First-principles data

Crystal, Symmetry, System, Method, Remark, Result
MoC, P-6m2, "Y migration by the vacancy mechanism, on Mo's site, paired with a vacancy of Mo", PBEsol on r²SCAN geometries, not checked against measurements; activation energies built on it missed their lab check, "migration barrier within the (001) plane 3.78 eV; Em (3D), upper bound 3.88 eV; E_saddle,max (solute hops) − E_min (solute–vacancy pair) 1.29 eV"
amorphous Ga-Zn oxide (Ga:Zn = 1:1), -, "Ga atom (bonded to 4 O; 3.82 Å from the defect) at an O vacancy holding one H (charge +1; as H on metal; the missing O was bonded to 3 Ga; nearest metals Ga at 1.9 Å, Ga at 2.4 Å, Ga at 2.8 Å, Zn at 2.9 Å and Zn at 3.4 Å)", DFT (r2SCAN), "not checked against measurements; a learned potential made the glass; without the cell's charged background, about 0.2 eV higher per unit of positive charge; with the core hole its sign may differ", "initial-state contribution to the Ga 1s binding energy shift from the average over Ga atoms in the defect-free film 0.27 eV; Ga 1s binding energy shift in the initial-state approximation, relative to the same atom without the defect 0.11 eV"
amorphous In-Ga-Zn-O (In:Ga:Zn = 2:3:1), -, "Zn atom (bonded to 5 O; 2.63 Å from the defect) at interstitial H (charge -1; as H on metal; nearest metals In at 1.8 Å, Ga at 1.9 Å, In at 2.5 Å, Zn at 2.6 Å and In at 3.2 Å)", LAK on r²SCAN geometries, such values missed their lab check; a learned potential made the glass; usually not the lowest form at this charge, ⁶⁷Zn quadrupolar coupling constant C_Q -5.3 MHz
reactant complex of the gas-phase oxidative addition Rh(acac) + H2S → RhH(acac)(SH), -, triplet; acac: acetylacetonate, PBE0-D3(BJ)//ωB97X-D3(BJ), not checked against measurements; a ground state's spin is unsure, enthalpy relative to the separated reactants at 298 K -108.7 kJ mol⁻¹